Calculated properties

Compound; Space group; Functional; Result
cubic Ag4 Bi1 Mg1; F-43m, no. 216; r²SCAN; "EFG V_zz (Mg) 0.00 ×10²¹ V/m²; EFG V_zz (Ag) -9.54 ×10²¹ V/m²; asymmetry parameter η of the Ag EFG tensor 0.00; EFG V_zz (Bi) 0.00 ×10²¹ V/m²"
orthorhombic Ag1 Cr1 Se4 Zr1; Imma, no. 74; r²SCAN; "EFG V_zz (Ag) -3.68 ×10²¹ V/m²; asymmetry parameter η of the Ag EFG tensor 0.76; EFG V_zz (Cr) -1.00 ×10²¹ V/m²; asymmetry parameter η of the Cr EFG tensor 0.55; Cr quadrupolar coupling magnitude 3.63 MHz; frequency of the uppermost Cr NQR line 1.90 MHz"
orthorhombic Fe1 Np1 O8 Sc2; Cmmm, no. 65; r²SCAN+U; "EFG V_zz (Fe) -9.27 ×10²¹ V/m²; asymmetry parameter η of the Fe EFG tensor 0.49; EFG V_zz (Sc) -2.77 ×10²¹ V/m²; asymmetry parameter η of the Sc EFG tensor 0.62; Sc quadrupolar coupling magnitude 14.7 MHz; frequency of the uppermost Sc NQR line 3.03 MHz"
monoclinic C7H5FO3; P2_1/c, no. 14; r²SCAN+rVV10; "EFG V_zz (F) 27.6 ×10²¹ V/m²; asymmetry parameter η of the F EFG tensor 0.24"
tetragonal Al2 Au1 Zr2; P4/mbm, no. 127; r²SCAN; "EFG V_zz (Zr) -8.86 ×10²¹ V/m²; asymmetry parameter η of the Zr EFG tensor 0.05; Zr quadrupolar coupling magnitude 37.7 MHz; frequency of the uppermost Zr NQR line 11.3 MHz; EFG V_zz (Al) -1.55 ×10²¹ V/m²; asymmetry parameter η of the Al EFG tensor 0.07"
Al2WO6; P-31m; r²SCAN; "EFG V_zz (Al) 0.31 ×10²¹ V/m²; asymmetry parameter η of the Al EFG tensor 0.00; Al quadrupolar coupling magnitude 1.11 MHz; frequency of the uppermost Al NQR line 0.333 MHz; EFG V_zz (W) -8.05 ×10²¹ V/m²; asymmetry parameter η of the W EFG tensor 0.00"
monoclinic C2 Cs2 Fe1 O6; C2/m, no. 12; r²SCAN+U; "EFG V_zz (Cs) 6.95 ×10²¹ V/m²; asymmetry parameter η of the Cs EFG tensor 0.23; Cs quadrupolar coupling magnitude 0.576 MHz; frequency of the uppermost Cs NQR line 0.123 MHz; EFG V_zz (Fe) -15.4 ×10²¹ V/m²; asymmetry parameter η of the Fe EFG tensor 0.86"
KPO2F2; Pnma; r²SCAN; "EFG V_zz (K) 1.29 ×10²¹ V/m²; asymmetry parameter η of the K EFG tensor 0.51; K quadrupolar coupling magnitude 1.88 MHz; frequency of the uppermost K NQR line 0.979 MHz; EFG V_zz (P) -10.4 ×10²¹ V/m²; asymmetry parameter η of the P EFG tensor 0.47"
Ba2PrSbO6; Fm-3m; r²SCAN; "EFG V_zz (Ba) 0.00 ×10²¹ V/m²; EFG V_zz (Pr) 0.00 ×10²¹ V/m²; EFG V_zz (Sb) 0.00 ×10²¹ V/m²; EFG V_zz (O) 5.59 ×10²¹ V/m²; asymmetry parameter η of the O EFG tensor 0.00; O quadrupolar coupling magnitude 3.46 MHz"
C20H17O2P; Cc; r²SCAN+rVV10; "EFG V_zz (P) -0.68 ×10²¹ V/m²; asymmetry parameter η of the P EFG tensor 0.66"
trigonal Ge2 O7 Pb2 Rb2; P-3m1, no. 164; r²SCAN; "EFG V_zz (Ge) 9.11 ×10²¹ V/m²; asymmetry parameter η of the Ge EFG tensor 0.00; Ge quadrupolar coupling magnitude 43.2 MHz; frequency of the uppermost Ge NQR line 7.20 MHz"
hexagonal P3 Rh6 Sc1 Si1; P-6, no. 174; r²SCAN; "EFG V_zz (Sc) -0.66 ×10²¹ V/m²; asymmetry parameter η of the Sc EFG tensor 0.00; Sc quadrupolar coupling magnitude 3.50 MHz; frequency of the uppermost Sc NQR line 0.750 MHz; EFG V_zz (Si) -0.29 ×10²¹ V/m²; asymmetry parameter η of the Si EFG tensor 0.00"
trigonal Cs3 F9 Sr1 Zn2; P-3m1, no. 164; r²SCAN; "EFG V_zz (Sr) -1.87 ×10²¹ V/m²; asymmetry parameter η of the Sr EFG tensor 0.00; Sr quadrupolar coupling magnitude 13.8 MHz; frequency of the uppermost Sr NQR line 2.30 MHz; EFG V_zz (Zn) 0.34 ×10²¹ V/m²; asymmetry parameter η of the Zn EFG tensor 0.00"
K5CoO2Te; P4/mmm; r²SCAN+rVV10; "EFG V_zz (Co) 4.25 ×10²¹ V/m²; asymmetry parameter η of the Co EFG tensor 0.00; Co quadrupolar coupling magnitude 43.2 MHz; frequency of the uppermost Co NQR line 9.26 MHz; EFG V_zz (O) 0.61 ×10²¹ V/m²; asymmetry parameter η of the O EFG tensor 0.00"
tetragonal Ba1 F1 O2 Sc1; P4/mmm, no. 123; r²SCAN; "EFG V_zz (Ba) -11.7 ×10²¹ V/m²; asymmetry parameter η of the Ba EFG tensor 0.00; Ba quadrupolar coupling magnitude 66.7 MHz; frequency of the uppermost Ba NQR line 33.4 MHz; EFG V_zz (Sc) 7.16 ×10²¹ V/m²; asymmetry parameter η of the Sc EFG tensor 0.00"
orthorhombic Ca1 Cu1 Gd1 S1 Se2; Cmcm, no. 63; r²SCAN; "EFG V_zz (Se) 9.45 ×10²¹ V/m²; asymmetry parameter η of the Se EFG tensor 0.25; EFG V_zz (S) 4.92 ×10²¹ V/m²; asymmetry parameter η of the S EFG tensor 0.73; S quadrupolar coupling magnitude 8.26 MHz; frequency of the uppermost S NQR line 4.48 MHz"